First-principles data

According to DFT-r2SCAN, carbon on the silicon sublattice at the (110) stacking fault in tungsten disilicide (I4/mmm) (rigid-body shift (1/4)[1-11]) has a μ(C) at the nearest site to the fault plane of 0.13 Bohr magnetons.